* α-cristobalite SiO2(101) surface with 4.9 single silanol groups per nm², band of the symmetric N-C stretch of CH3 bonded to N (3 modes per cell) at the reacting site after the step Ge-O-H* + Hf(NMe2)4 → Ge-O-Hf(NMe2)3* + HNMe2 (earlier: GeCl4 binds at O-H and loses Cl as HCl, then H2O replaces the grafted group's Cl with OH, releasing HCl (three times)), 1.6 nm² cell: r²SCAN+rVV10 (remark: such values missed their lab check in r2SCAN+rVV10; the product may have lower forms) harmonic wavenumber (intensity-weighted mean) 962 cm-1, harmonic wavenumber with D in place of H 832 cm-1
* β-Si3N4(0001) with NH2 and NH coverages of 6.0 and 6.0 nm⁻², band of the wag of NH2 bonded to Hf and Si (mixed with the twist of NH2 bonded to Hf and Si; the highest in wavenumber of 3 such; one mode per cell) at the reacting site after the step N-H* + HfCl4 → N-HfCl3* + HCl, 1.5 nm² cell: rev-vdW-DF2 (remark: such values missed their lab check in r2SCAN+rVV10; the product may have lower forms) harmonic wavenumber 924 cm-1